Simulation summary

Q: What does r2SCAN give for MgAgZnAl2 (I4mm)?
A: The width of the hyperbolic frequency range is 0.10 eV and the mean interband ε″ (800–2500 nm) is 36.

Task: estimate the r2SCAN result for Sr2Au4ZnIn3 (P-4m2).
Answer: width of the hyperbolic frequency range 0.00 eV and mean interband ε″ (800–2500 nm) 34

Q: What does r2SCAN give for CuPt-type PtAg?
A: The width of the hyperbolic frequency range is 0.00 eV and the mean interband ε″ (800–2500 nm) is 24.

Task: estimate the r2SCAN result for Lu3Ni8Al (P6_3/mmc).
Answer: width of the hyperbolic frequency range 0.00 eV and mean interband ε″ (800–2500 nm) 52

Task: estimate the r2SCAN result for Ba2CuAu3Ge4 (P-4m2).
Answer: width of the hyperbolic frequency range 0.00 eV and mean interband ε″ (800–2500 nm) 27

Q: What does r2SCAN give for CaMg3Ga2 (Immm)?
A: The width of the hyperbolic frequency range is 0.00 eV and the mean interband ε″ (800–2500 nm) is 24.

Q: What does r2SCAN give for V2Ni5Rh2 (P-1)?
A: The width of the hyperbolic frequency range is 0.00 eV and the mean interband ε″ (800–2500 nm) is 79.

Q: What does r2SCAN give for TiNb3Mo4 (Pmmm)?
A: The width of the hyperbolic frequency range is 0.00 eV and the mean interband ε″ (800–2500 nm) is 42.

Task: estimate the r2SCAN result for Au6Zn8In (R-3).
Answer: width of the hyperbolic frequency range 0.00 eV and mean interband ε″ (800–2500 nm) 25

Task: estimate the r2SCAN result for Ni8PdP2 (P-1).
Answer: width of the hyperbolic frequency range 0.00 eV and mean interband ε″ (800–2500 nm) 51

Task: estimate the r2SCAN result for La2In3Si2 (C2/m).
Answer: width of the hyperbolic frequency range 0.00 eV and mean interband ε″ (800–2500 nm) 45

Q: What does r2SCAN give for TiIrAl (P6_3/mmc)?
A: The width of the hyperbolic frequency range is 0.00 eV and the mean interband ε″ (800–2500 nm) is 48.

Task: estimate the r2SCAN result for Sr2Rh5B4 (Fmmm).
Answer: width of the hyperbolic frequency range 0.00 eV and mean interband ε″ (800–2500 nm) 22

Task: estimate the r2SCAN result for Y2CuAu3 (P4mm).
Answer: width of the hyperbolic frequency range 0.00 eV and mean interband ε″ (800–2500 nm) 13

Task: estimate the r2SCAN result for Ni3Cu (C2/m).
Answer: width of the hyperbolic frequency range 0.00 eV and mean interband ε″ (800–2500 nm) 42

Q: What does r2SCAN give for La3Mg2Ga9 (Immm)?
A: The width of the hyperbolic frequency range is 0.00 eV and the mean interband ε″ (800–2500 nm) is 49.